Computed values

| Formula | System | Functional | Remark | Result |
|---|---|---|---|---|
| gaseous RuH2 | name: ruthenium dihydride | PBE0-D3(BJ)//ωB97X-D3(BJ) | not checked against measurements | vertical ionization potential 8.32 eV; adiabatic IP (cation undergoes rearrangement) 7.45 eV; vertical electron affinity 0.48 eV; adiabatic electron affinity (AEA) 0.87 eV; anion vertical electron detachment energy (VEDE) 1.88 eV |
| gaseous Me2S | name: dimethyl sulfide | PBE0-D3(BJ)//ωB97X-D3(BJ) | - | vertical ionization potential 8.55 eV; AIE 8.44 eV |